Calculated properties

formula	case	theory	remark	common logarithm of the gas pressure p (bar) at 25 °C	common logarithm of the gas pressure p (bar) at 100 °C	common logarithm of the gas pressure p (bar) at 400 °C
single Cl atom inserted into amorphous Ta₅₀C₂₅N₂₅	mean over cells, most stable site half filled in equilibrium with ideal Cl2 gas	PBEsol on rescaled r2SCAN geometries	not checked against measurements; a site's energy may be too low, if the glass itself settled; a most stable site has a host atom moved to another place, and a lower one may have been missed; the glass itself settled at a site, which makes this unsure; a learned potential made the glass	-20.9	-14.8	-4.1
single N atom inserted into amorphous Mo₂C	mean over cells, most stable site half filled in equilibrium with ideal N2 gas	DFT-r2SCAN	not checked against measurements; a most stable site has a host atom moved to another place, and a lower one may have been missed; a cell of the glass isn't fully settled; a learned potential made the glass	-31.9	-23.6	-9.1
an extra Ar atom in amorphous Ti35Al15N50	mean over cells, most stable site half filled in equilibrium with ideal Ar gas	DFT-r2SCAN	not checked against measurements; a site's energy may be too low, if the glass itself settled; a cell of the glass isn't fully settled; a most stable site has a host atom moved to another place, and a lower one may have been missed; the glass itself settled at a site, which makes this unsure; a learned potential made the glass	47.8	39.5	24.8
single O atom inserted into amorphous TiN	mean over cells, most stable site half filled in equilibrium with ideal triplet O2 gas	PBEsol on rescaled r2SCAN geometries	not checked against measurements; the glass itself settled at a site, which makes this unsure; a most stable site has a host atom moved to another place, and a lower one may have been missed; a learned potential made the glass	-155.7	-122.6	-63.9
single Br atom inserted into amorphous Ru₅₀Ta₅₀	mean over cells, most stable site half filled in equilibrium with ideal Br2 gas	RPBE on rescaled r2SCAN geometries	not checked against measurements; a site's energy may be too low, if the glass itself settled; a most stable site has a host atom moved to another place, and a lower one may have been missed; a learned potential made the glass	75.9	62.6	38.8
single O atom inserted into amorphous Ni₆₀Nb₄₀	mean over cells, most stable site half filled in equilibrium with ideal triplet O2 gas	DFT-r2SCAN	not checked against measurements; a most stable site has a host atom moved to another place, and a lower one may have been missed; a learned potential made the glass	-112.4	-88.0	-44.8